Computed values

detailed balance with unit sticking on rev-vdW-DF2 gives HI(ads) on Cu(111) (remark: this method missed its lab check on binding energies) a log10 of the desorption rate constant in s⁻¹ (200 °C) of 10.9, a log10 of the desorption rate constant in s⁻¹ (300 °C) of 11.3 and a log10 of the desorption rate constant in s⁻¹ (400 °C) of 11.6. rev-vdW-DF2//r2SCAN+rVV10 gives W(NtBu)2(NMe2)2 adsorbed on Si(111), with one CH3 on each top Si atom (adsorbed without dissociation, 0.65/nm²) (remark: not checked against measurements) an adsorption energy (negative if bound) of -0.58 eV. HSE06 on r2SCAN geometries gives an O atom (neighbours Zn at 1.93 Å (which has 4 O), Zn at 1.97 Å (4 O), Zn at 2.10 Å (4 O), In at 2.10 Å (5 O); 2.32 Å from the defect) at an O vacancy holding one H (charge -1; as H on metal; the missing O was bonded to 1 Ga and 3 Zn; nearest metals Zn at 1.8 Å, Zn at 1.9 Å, Zn at 2.0 Å, Ga at 3.0 Å and In at 3.3 Å) in amorphous InGaZnO4 (remark: such values missed their lab check; a learned potential made the glass; it may ionize in a larger cell; metals trap two of the electrons, and in HSE06 such forms are almost never as stable as charge +1; the sign means little, as η is near 1) a quadrupole coupling C_Q of ¹⁷O of -2.59 MHz and a field-gradient asymmetry η of 1. CCSD(T)//ωB97X-D3(BJ) predicts that IrO3⁻ formation by electron attachment to gas-phase IrO4 with loss of a neutral oxygen atom (remark: not checked against measurements; a large triples correction) has a thermochemical threshold energy at 0 K of -0.57 eV. r2SCAN+rVV10 gives one Mn atom on free-standing graphene with a divacancy whose 4 rim atoms are replaced by N (where it lands) (remark: this method missed its lab check) a distance from the sheet's mid-plane of 0.01 Å. DFT (r2SCAN) gives an As DB (neighbors: 2 Ga, 1 In) with H added, close to the interface between Al2O3 and In0.5Ga0.5As(110) (in In0.5Ga0.5As, 1.0 Å from interface 2 (lower (110) face of In0.5Ga0.5As, against Al2O3)) (remark: one site in one model; a lower structure may be missing; not checked against measurements) a binding energy (positive if bound) relative to a free H atom (charge -1 before and after) of 1.12 eV, a binding energy (positive if bound) relative to a free H atom (Fermi level at the VBM of In0.5Ga0.5As) of 2.26 eV, a binding energy (positive if bound) relative to a free H atom (Fermi level at mid-gap of In0.5Ga0.5As) of 2.16 eV and a binding energy (positive if bound) relative to a free H atom (Fermi level at the CBM of In0.5Ga0.5As) of 2.07 eV. TASK on r2SCAN+rVV10 geometries predicts that an MFM capacitor at V = 0 (film: Pca21 Hf0.5Zr0.5O2 (001), both electrodes: Mo (110)) (8 cation planes thick, ordered alloy, bcc Mo strained to fit the film, abrupt single-domain model, polarization counted from cubic fluorite, with W in place of all the outermost cations and 1 O added for each outermost cation at its top interface, polarized away from the top interface) (remark: not checked against measurements; the film became distorted at an interface) has a shift of the top interface's electron barrier from the stoichiometric interface's of 0.75 eV. PBEsol ΔSCF on r2SCAN+rVV10 geometries gives a C atom (in C6H20HfN3O3Sn; bonded to 3 H and N; C-N 1.45 Å; one of 4 alike) of the adsorbed product of the step Sn-O-H* + Hf(NMe2)4 → Sn-O-Hf(NMe2)3* + HNMe2 (earlier: SnCl4 binds at O-H and loses Cl as HCl, then H2O replaces the grafted group's Cl with OH, releasing HCl (three times)) on α-cristobalite SiO2(101) slab with single (Q3) silanols at a coverage of 4.9 nm⁻² (surface coverage 0.61 nm⁻²) (remark: not checked against measurements; the product may have lower forms) a core-level C 1s binding-energy shift (relative to C bonded to 3 H and N in gaseous Hf(NMe2)4) of 0.08 eV. ωB97M-V//ωB97X-D3(BJ) predicts that the gas-phase dissociation WOCl4(PMe3)⁺ (in loosely held pieces) → WOCl4 + PMe3⁺ (remark: not checked against measurements) has a dissociation energy at 0 K of 0.41 eV. ωB97M(2) with measured sublimation enthalpies and rev-vdW-DF2's formation energy of the solid predicts that the reaction RhH(PF3)4(g) + SiCl4(g) + 3/2 H2(g) → RhSi(s) + 4 PF3(g) + 4 HCl(g) (remark: the same calculation in ωB97M-V missed its lab check) has a reaction enthalpy at 298 K of 3.46 eV. optB88-vdW//rev-vdW-DF2 gives Ru(PF3)4* → Ru(PF3)3* + PF3* on Ru(0001) (remark: the same calculation in rev-vdW-DF2 missed its lab check; the saddle has no imaginary mode on a rigid slab) an activation barrier from the adsorbed reactant of 0.05 eV. HSE06 on r2SCAN+rVV10 geometries gives monoclinic (P21/c) Hf0.5Zr0.5O2 with Ge on 3.12% of the cation sites and uncompensated vacancies on 1.56% of the O sites (stress-free, one quasi-random Zr16Hf15GeO63 cell) (remark: not checked against measurements) a calculated band gap (counting any defect levels) of 3.63 eV.